According to r2SCAN, Ca3Al4Si2 (calcium aluminum silicide) in #189 has a magnetic moment of 0.0 μB per atom.
At the r2SCAN level, Li2IrP (lithium iridium phosphide) in #194 shows a magnetic moment of 0.0 μB per atom.
At the r²SCAN+rVV10 level, Cs2MgF4 (cesium magnesium fluoride) in #139 shows a magnetic moment of 0.0 μB per atom.
According to r²SCAN+rVV10, PbZnIn2Se4 in I222 has a magnetic moment of 0.0 μB per atom.
At the r²SCAN+rVV10 level, MoTe2 (molybdenum telluride) in #166 shows a magnetic moment of 0.0 μB per atom.
At the r2SCAN level, K2LaNpO6 (potassium lanthanum neptunium oxide) in #225 shows a magnetic moment of 0.0 μB per atom.
At the r2SCAN level, LiGa2F7 in C222 shows a magnetic moment of 0.0 μB per atom.
At the PBE level, LiIO3 in Pna21 shows a magnetic moment of 0.0 μB per atom.
At the r²SCAN+rVV10 level, Zr3N3SF in R-3m shows a magnetic moment of 0.0 μB per atom.
At the r²SCAN+U level, GdScWO6 in P-31c (remark: the magnetic order is undecided) shows a magnetic moment of 0.8 μB per atom.
At the r²SCAN+U level, CaMn2F6 (calcium manganese fluoride) in #31 shows a magnetic moment of 0.0 μB per atom.
At the r²SCAN+rVV10 level, K2TlCl3 (potassium thallium chloride) in #65 shows a magnetic moment of 0.0 μB per atom.